Calculated properties

| compound | case | theory | calculated E$_g$ (direct) [eV] |
|---|---|---|---|
| BeTl2SiTe4 | (100) film, about 8 Å thick (on the ordered crystal's own axes), with S for the outermost Te | HISS | 1.550 |